| compound | space group | case | functional | remark | defect formation enthalpy with the Fermi energy at midgap [eV] | lowest-formation-energy charge state at midgap [e] | E_f(q = -1, EF = E_VBM) [eV] |
|---|---|---|---|---|---|---|---|
| ZrO2 | Pca21 | interstitial F, with the pure elements as reservoirs | DFT-HSE06 | a lower state may be missing; not checked against measurements | -1.35 | -1 | 1.42 |